DFT results

cubic SrF2 [Fm-3m], Na substituting for Sr, 1 in 8 / vdW-DF-C09 / total spin magnetic moment of the cell 1 μB / largest on-site spin moment 0.103 μB
β-yttrium disilicate [C2/m], Ti atom occupying an Y lattice site, 1 in 8 / r2SCAN / total spin magnetic moment of the cell 1 μB / largest on-site spin moment 0.734 μB
Ba2ZnGe2O7 [P-421m], Sb atom occupying a Ge lattice site, 1 in 4 / r2SCAN / total spin magnetic moment of the cell 0.999 μB / largest on-site spin moment 0.205 μB
MgCuAl4O8 [F-43m], neutral missing O atom (next to 3 Al and 1 Cu), 28-atom cell / PBEsol (remark: doubtful) / total spin magnetic moment of the cell 0.001 μB
Cu2Bi2Al2S3Cl8 [P63/m], Sn atom occupying a Bi lattice site, 1 in 4 / LDA (remark: doubtful) / total spin magnetic moment of the cell 0.186 μB / largest on-site spin moment 0.045 μB
NaSbTe2 [R-3m], neutral interstitial Cu, 28-atom cell / PBE0 (remark: doubtful) / total spin magnetic moment of the cell 1 μB
wurtzite indium nitride [P63mc], Ge atom occupying a N lattice site, 1 in 18 / PBE+D3 (remark: doubtful) / total spin magnetic moment of the cell 0.905 μB
GeSb2Se4, neutral Ge-on-Sb antisite (site 2 of 2) in a sheet, 28-atom cell / rev-vdW-DF2 (remark: doubtful) / total spin magnetic moment of the cell 0.284 μB / largest on-site spin moment 0.027 μB